r²SCAN gives Sb₂AsTe (R3̄m) a √⟨v_F²⟩ of 12.20 10⁵ m/s, a plasma frequency along the a axis of 9.35 eV, an intraband plasma frequency for b-axis polarisation of 9.35 eV and a c-axis plasma frequency of 9.31 eV.